Crystal & Symmetry & System & Theory & max. elastic dipole eigenvalue P$_{max}$ [eV] \\
\hline
Mo & Im$\bar{3}$m, No. 229 & point defect O$_\text{i}$, 108-atom host supercell & r2SCAN meta-GGA & 28.9 \\